DFT results

* monoclinic Br₈Fe₂KPd (space group Cm, no. 8): r2SCAN+U+rVV10 shifted to the HSE06 gap refractive index at 589 nm (at 6° from a) 2.09, refractive index at 589 nm (along b) 2.16, refractive index at 589 nm (nearly perpendicular to the ab plane) 2.32
* rhombohedral BiLiS₈Y₄ (space group R3m, no. 160): r2SCAN+rVV10 shifted to the HSE06 gap refractive index at 589 nm (across c) 2.53, refractive index at 589 nm (along c) 2.56